Simulation summary

Compound	Space group	Case	Theory	Result
ordered GaSe0.5S0.5	#187	+2% uniaxial strain along [1-100]	optB88-vdW	hole eff. mass (directional harmonic avg.) 0.253 m₀
Ba2S3	#109	+3% uniaxial strain along [001]	GGA-PBEsol	hole eff. mass (directional harmonic avg.) 1.269 m₀; total energy per atom referenced to zero strain 4.103 meV/atom; stress along the uniaxial loading direction (positive for tension) 1.571 GPa
MgBa2Cl6	#164	-	GGA-PBE	hole eff. mass (directional harmonic avg.) 4.071 m₀
AlB2N3	#36	+1.6% biaxial strain in the (010) plane	r²SCAN	hole eff. mass (directional harmonic avg.) 0.991 m₀; total energy per atom referenced to zero strain 6.152 meV/atom; ⟨σ_∥⟩ (tension positive) 8.786 GPa